Calculated properties

When Ba2ZnGa3Ge4 [P-4m2, no. 115] is calculated with r²SCAN, the resistivity times mean free path along worst axis is 161 ×10⁻¹⁶ Ω m².
We ran r²SCAN on Mg3Cu2 [P4/mbm, no. 127] and found that its nearest neighbours (Cu–Cu) is 2.60 Å and its nearest neighbours (Mg–Cu) is 2.67 Å.
We ran r²SCAN+rVV10 on La8Ir3PdTe4 [R-3m, no. 166] and found that its volume is 30.2 Å³ per atom.
When Sr2YSbO6 [R-3, no. 148] is calculated with r²SCAN, the mean Bader charge (Sr) is 1.63 e, the mean Bader charge (Y) is 2.22 e, the mean Bader charge (Sb) is 3.06 e and the mean Bader charge (O) is -1.42 e.
We ran HSE on CuBrCl4 [C2/c, no. 15] and found that its calculated least direct gap is 1.21 eV.
When CsYIn2Br6 [R3, no. 146] is calculated with r²SCAN+rVV10, the hole mass (in the ab plane) is 1.6 m_e and the hole mass (along c) is 5.2 m_e.
We ran r²SCAN on TaW4Cr [P4/mmm, no. 123] and found that its formation energy is 0.03 eV per atom.
When TiNbSnC [P-3m1, no. 164] is calculated with r²SCAN, the permittivity at 633 nm (ε1) is 1.0 and the permittivity at 633 nm (ε2) is 14.